Calculated properties

When C<sub>3</sub>H<sub>3</sub>BrN<sub>2</sub>O<sub>3</sub> in P2<sub>1</sub>/m, No. 11 is calculated with HSE06+D3, the volume is 12.3 Å³/atom.
We ran r2SCAN on MgZn4O5 in Immm and found that its volume is 9.7 Å³/atom.